Computed values

EAM (force field) predicts that Fe2CoPt3Ni2 (Pmm2) has a bulk modulus K of 198 GPa. PBEsol gives 4H-silicon carbide a cell parameter a of 3.078 Å, a unit cell dimension c of 10.07 Å, a D_calc of 3.223 g/cm3, an average nearest-neighbor distance of 1.884 Å, a minimum first-shell coordination distance d_min of C of 1.883 Å and a longest C bond length in the first coordination shell of 1.894 Å. Measurements on it find a = 3.08 Å (4H, may contain about 1 at% Al, X-ray diffraction) and a density of 3.21 g/cm³ (4H).